{"formula": "AuPd₂Zr", "sg": "I4/mmm", "case": "at 10 GPa", "xc": "r2SCAN", "density of states within about 0.2 eV of the Fermi energy [states/eV per atom]": 0.305, "mean Fermi velocity ⟨v_F⟩ [10⁵ m/s]": 6.257}
{"formula": "TiV₄W", "sg": "F4̄3m", "xc": "WC", "density of states within about 0.2 eV of the Fermi energy [states/eV per atom]": 1.550}
{"formula": "CdPb₂SnTe₄", "sg": "P4mm", "xc": "vdW-DF3-opt2", "density of states within about 0.2 eV of the Fermi energy [states/eV per atom]": 0.144}
{"formula": "Sc6Ga2C", "sg": "Fm-3m", "case": "on the lattice of Sc6Ga2O", "xc": "SCAN", "remark": "doubtful: the average over energy may be far from the value at the Fermi level itself, and can even change the other way", "density of states within about 0.2 eV of the Fermi energy [states/eV per atom]": 0.800}